First-principles data

GFN1-xTB (tight binding) run on TiMoS2Se2 (P3m1) (remark: doubtful: it relaxed to a cell whose proportions differ from the given one's by over 8%) finished: DOS within ~0.4 eV of E_F = 0.540 states/eV per atom
OFR2 run on MgPt5As (P4/mmm) finished: DOS within ~0.4 eV of E_F = 0.430 states/eV per atom